Computed values

Calculations on In3GaAlP5 (Imm2) with GGA-PBEsol yield a hole mass (harmonic mean over directions) of 0.191 m_e, a shear modulus (Hill average) of 37.49 GPa, a Young's modulus (Hill average) of 96.17 GPa, a Poisson's ratio (Hill average) of 0.283 and a Vickers hardness (empirical estimate) of 5.661 GPa.
With mBEEF, we obtain for monoclinic MgY$_{4}$Se$_{7}$ (Cm, No. 8) a hole mass (harmonic mean over directions) of 0.556 m_e.
Calculations on ZnInAlS4 (I-4) with r2SCAN+D3(BJ)-ATM (remark: doubtful) yield a hole mass (harmonic mean over directions) of 0.605 m_e.
With r²SCAN, we obtain for trigonal HfTi$_{2}$SnC$_{4}$ (P3m1, No. 156) (remark: doubtful) a hole mass (harmonic mean over directions) of 0.797 m_e.
Calculations on RbTaSBr4 (C2) with optB88-vdW (remark: doubtful) yield a hole mass (harmonic mean over directions) of 1.779 m_e.
With r²SCAN, we obtain for Cd7S5Te2 (R3m) (remark: doubtful: the gap is so narrow that the bands may be inverted) a hole mass (harmonic mean over directions) of 0.271 m_e.
With GGA-PBEsol, we obtain for monoclinic KAl$_{2}$NbO$_{6}$ (C2/m, No. 12) (remark: doubtful) a hole mass (harmonic mean over directions) of 1.632 m_e.
Calculations on trigonal CsK$_{2}$I$_{3}$ (P$\bar{3}$m1, No. 164) with r²SCAN yield a hole mass (harmonic mean over directions) of 1.350 m_e.
Calculations on trigonal SnZn$_{3}$SSe$_{3}$ (P3m1, No. 156) with GGA-PBEsol (remark: doubtful: the gap is so narrow that the bands may be inverted) yield a hole mass (harmonic mean over directions) of 0.418 m_e.
With GGA-PBEsol, we obtain for orthorhombic indium orthophosphate (Cmmm, No. 65) a hole mass (harmonic mean over directions) of 1.485 m_e, a shear modulus (Hill average) of 92.94 GPa, a Young's modulus (Hill average) of 243.8 GPa, a Poisson's ratio (Hill average) of 0.312 and a longitudinal speed of sound in a polycrystal of 7.650 km/s.
Calculations on rhombohedral Mg$_{3}$ZnSTe$_{3}$ (R3m, No. 160) with GGA-PBEsol yield a hole mass (harmonic mean over directions) of 0.337 m_e, a shear modulus (Hill average) of 15.46 GPa, a Young's modulus (Hill average) of 41.38 GPa, an elastic constant C11 of 67.48 GPa and an elastic constant C12 of 31.23 GPa.
With r²SCAN, we obtain for cubic Sn$_{3}$P$_{4}$ (P$\bar{4}$3m, No. 215) a hole mass (harmonic mean over directions) of 0.407 m_e.
Calculations on GeSbSe3 (R-3) with r2SCAN+D3(BJ) yield a hole mass (harmonic mean over directions) of 0.391 m_e, a shear modulus (Hill average) of 15.47 GPa, a Young's modulus (Hill average) of 39.32 GPa, an elastic constant C11 of 79.19 GPa and an elastic constant C12 of 28.44 GPa.
Calculations on cubic Cs$_{3}$SeO$_{4}$H (P$\bar{4}$3m, No. 215) with PBEsol+D3 yield a hole mass (harmonic mean over directions) of 0.531 m_e, a shear modulus (Hill average) of 11.74 GPa, a Young's modulus (Hill average) of 30.54 GPa, an elastic constant C11 of 40.61 GPa and an elastic constant C12 of 18.05 GPa.
With MS-PBEl, we obtain for tetragonal AgBGeO$_{4}$ (I$\bar{4}$, No. 82) (remark: doubtful) a hole mass (harmonic mean over directions) of 3.284 m_e.
With vdW-DF3-opt1, we obtain for PbCdSnS3 (P3m1) a hole mass (harmonic mean over directions) of 0.418 m_e, a shear modulus (Hill average) of 26.36 GPa, a Young's modulus (Hill average) of 69.87 GPa, an elastic constant C11 of 100.3 GPa and an elastic constant C12 of 50.61 GPa.